| crystal | space group | method | calculated Eg [eV] |
|---|---|---|---|
| Cs2(N3)Br | #139 | HSE06 | 5.35 |